DFT results

r²SCAN+D3(BJ) gives Ga4Se3S (P3m1) an a-axis length of 3.711 Å, a c-axis lattice parameter of 31.83 Å, a density ρ of 4.793 g/cc and a nearest-neighbor distance averaged over all atoms of 2.419 Å.